- F/AlN(0001) at θ = 0.75 F per surface Al, surface Al atom (bonded to 3 N, and to C of the adsorbate; 1.8 Å below the adsorbate-free surface's top heavy atom; one of 2 alike) beside intact adsorbed SiMe3Cl, adsorbed at a surface density of 1.00 × 10¹⁴ per cm²: r2SCAN ΔSCF on r2SCAN+rVV10 geometries (remark: its lab check passed, but had no case like this; the slab has an unscreened polarization field; at best metastable, as a reacted form is lower; a bond of the surface opens) ΔBE_final(Al 2p3/2) vs. substrate peak 0.11 eV